Simulation summary

amorphous multicomponent oxide with In, Ga and Zn cations in a mole ratio of 2:1:2, O atom (bonded to 1 Ga and 2 Zn; 2.95 Å from the defect) at two interstitial H from a split H2 (charge 0; as one H on metal and a hydroxyl; the metals nearest to either H are In at 1.9 Å, Zn at 2.4 Å, Zn at 2.4 Å, Zn at 2.5 Å and Zn at 2.5 Å) by r2SCAN (remark: such values missed their lab check; a learned potential made the glass) => ¹⁷O quadrupole coupling C_Q (eQV_zz/h) -3.07 MHz, asymmetry parameter η of the electric field gradient tensor 0.89
amorphous GaZnO_x (Ga/Zn = 2/1), O atom (bonded to 2 Ga and 1 Zn at 1.84 to 1.99 Å) (the lower in coupling of 2 such), defect-free, quenched sample 4 by HSE06 on r²SCAN geometries (remark: such values missed their lab check; a learned potential made the glass) => ¹⁷O quadrupole coupling C_Q (eQV_zz/h) 4.30 MHz
amorphous In-Ga-Zn oxide (In:Ga:Zn = 3:1:1), O atom (bonded to 1 In, 1 Ga and 2 Zn; 2.64 Å from the defect) at an O vacancy with one H 3.6 Å away (charge -1; as H on metal; the missing O was bonded to 3 In; the metals nearest to the vacant site are Ga at 1.7 Å, In at 1.7 Å, In at 2.3 Å, In at 3.1 Å and In at 3.1 Å) by LAK on r²SCAN geometries (remark: such values missed their lab check; a learned potential made the glass; it may ionize in a larger cell; metals trap two of the electrons, and in HSE06 such forms are almost never as stable as charge +1) => ¹⁷O quadrupole coupling C_Q (eQV_zz/h) 2.62 MHz
amorphous In-Zn oxide (In:Zn = 1:3), O atom (bonded to 1 In and 3 Zn; 2.52 Å from the defect) at an O vacancy holding one H (charge -1; as H on metal; the missing O was bonded to 2 In and 2 Zn; nearest metals Zn at 2.1 Å, In at 2.2 Å, In at 2.3 Å, Zn at 2.8 Å and Zn at 3.0 Å) by r2SCAN (remark: such values missed their lab check; a learned potential made the glass; it may ionize in a larger cell; metals trap two of the electrons, and in HSE06 such forms are almost never as stable as charge +1) => ¹⁷O quadrupole coupling C_Q (eQV_zz/h) 2.22 MHz, asymmetry parameter η of the electric field gradient tensor 0.42